DFT results

PET-OMat-S (machine-learned potential) run on La6AgGa (space group I4/mmm, No. 139) finished: minimum optical phonon frequency ω_min at the Γ point (imaginary modes negative) = 48.49 1/cm
MACE-MPA-0 (machine-learned potential) run on IrGa2O6 (space group Pnnm, No. 58) finished: minimum optical phonon frequency ω_min at the Γ point (imaginary modes negative) = 65.17 1/cm
PBEsol run on Co2WSi2 (space group I4/mmm, No. 139) finished: minimum optical phonon frequency ω_min at the Γ point (imaginary modes negative) = 103.2 1/cm
PET-OMat-S (machine-learned potential) run on Mg2PdBi (space group P4/mmm, No. 123) (remark: doubtful: it relaxed to a cell whose proportions differ from the given one's by over 8%) finished: minimum optical phonon frequency ω_min at the Γ point (imaginary modes negative) = 17.26 1/cm
PET-OMAD-S (machine-learned potential) run on AgSn2Bi (space group P21/m, No. 11) finished: minimum optical phonon frequency ω_min at the Γ point (imaginary modes negative) = 26.83 1/cm
PBEsol run on TiTaNbMo6 (space group Fmm2, No. 42) finished: minimum optical phonon frequency ω_min at the Γ point (imaginary modes negative) = 135.8 1/cm
PET-OMat-S (machine-learned potential) run on La3Ir3Ga2 (space group Cmcm, No. 63) finished: minimum optical phonon frequency ω_min at the Γ point (imaginary modes negative) = 30.07 1/cm
PET-MAD-S 1.6 (machine-learned potential) run on Cd2Hg3S3Se2 (space group Imm2) finished: minimum optical phonon frequency ω_min at the Γ point (imaginary modes negative) = 21.36 1/cm
EAM (force field) run on Co2PtNi3 (space group R-3m) finished: minimum optical phonon frequency ω_min at the Γ point (imaginary modes negative) = 78.87 1/cm
PBEsol run on ZrNi2Ge3 (space group I4/mmm, No. 139) finished: minimum optical phonon frequency ω_min at the Γ point (imaginary modes negative) = 63.35 1/cm
GAM run on SrB2C2 (space group I4/mcm, No. 140) finished: minimum optical phonon frequency ω_min at the Γ point (imaginary modes negative) = 134.5 1/cm
PBEsol run on La2PtAl (space group R3m, No. 160) finished: minimum optical phonon frequency ω_min at the Γ point (imaginary modes negative) = 83.21 1/cm